α-Al: calculated and measured properties

### Debye temperature
| source | value | notes |
|---|---|---|
| expt. | 395 K | approximate value |
| expt. | 420 K | fcc, approximate |
| expt. | 428 K | low-temperature value |
| expt. | 394 K | fcc, mean value |
| GGA-PBE | 446.7 K | calculated |
| PBE0 | 460 K | calculated |
| GGA-PBEsol | 466 K | calculated |
| vdW-DF-cx | 446 K | calculated |
| r²SCAN+D4 | 534 K | calculated |
| SevenNet-0 (machine-learned potential) | 377.2 K | calculated |
| CHGNet 0.3.0 (machine-learned potential) | 246.2 K | calculated |
| TPSS | 466 K | calculated |
| r²SCAN | 523 K | calculated |
| HSE | 383.8 K | calculated |
| PET-OMAD-S (machine-learned potential) | 482.4 K | calculated |
| LDA | 463.6 K | calculated |
| SCAN | 374.9 K | calculated |
| r²SCAN+D3(BJ) | 551.7 K | calculated |

### Transverse speed of sound
| source | value | notes |
|---|---|---|
| expt. | 3.04 km/s | 298 K |
| expt. | 3.1 km/s | 273 K |
| r²SCAN+D3(BJ) | 4.153 km/s | calculated |
| GGA-PBEsol | 3.537 km/s | calculated |
| LDA | 3.491 km/s | calculated |
| PBE+D3(BJ) | 3.534 km/s | calculated |
| rVV10 | 3.42 km/s | calculated |
| BEEF-vdW | 3.51 km/s | calculated |
| r²SCAN | 3.954 km/s | calculated |
| BLYP | 2.16 km/s | calculated |
| MS2 | 3.23 km/s | calculated |
| PET-OMAD-S (machine-learned potential) | 3.668 km/s | calculated |
| MEAM (force field) | 3.293 km/s | calculated |
| vdW-DF-cx | 3.4 km/s | calculated |
| GGA-PBE | 3.41 km/s | calculated |
| HSE | 2.902 km/s | calculated |

### Melting point
| source | value | notes |
|---|---|---|
| expt. | 933.52 K | - |
| GGA-PBEsol | 997.9 K | calculated |
| r²SCAN | 1086 K | calculated |